First-principles data

[r2SCAN+rVV10] T-phase (P4mm) PbTiO3 (001) layer between two grounded Pt (001) contacts, 17 cation planes thick, ending in TiO2, at -1% biaxial strain, fcc Pt strained to fit the film, abrupt single-domain model (remark: this method missed its lab check; includes any change in the interface's bonding): change in the electron barrier on polarization switching (pointing away from the electrode minus toward it) = 0.05 eV, change in the electron barrier on polarization switching (pointing away from the electrode minus toward it, scaled to a thick film) = 0.05 eV, effective screening length = 0.002 Å